compound  symmetry  observed  theory  remark  heat of formation [eV/atom]
Ti4FeNi  P4/mmm  -  PBEsol  -  -0.29
Y2ZrO5  Cmcm  -  optB86b-vdW  doubtful: it includes the strain energy of another functional's geometry  -3.69
MgPtCuGa  F-43m  -  PBEsol+SOC  -  -0.44
CaPdGa2Ge  I4mm  -  r²SCAN-L  -  -0.58
MnP-type IrSi  Pnma  formation enthalpy -133.89 kJ/mol  MS-B86bl  doubtful: it includes the strain energy of another functional's geometry  -0.63
Hf2PdCu2  I4/mmm  -  BEEF-vdW  -  -0.27
Ga2Al5P7  Imm2  -  AM05  doubtful: it includes the strain energy of another functional's geometry  -0.50
LiRbNa2Se2  P4mm  -  r2SCAN  -  -1.17
SrIn4Bi2  C2/m  -  PET-OMAD-S (machine-learned potential)  -  -0.24
ZrMoN  Pmn2_1  -  BEEF-vdW  -  -0.73
PbCl4  I-42m  -  r2SCAN  doubtful: it includes the strain energy of another functional's geometry  -0.81
ordered AlP0.2As0.8  Imm2  -  r2SCAN  -  -0.65
ordered Cd0.2Hg0.8Te  I-4m2  -  r2SCAN  -  -0.27
PbCdSnS3  P3m1  -  r2SCAN  -  -0.60
Pd5Ge  C2/m  -  PET-OMat-S (machine-learned potential)  -  -0.29
RbAgCdTe2  I-4m2  -  BLYP  doubtful: it includes the strain energy of another functional's geometry  -0.59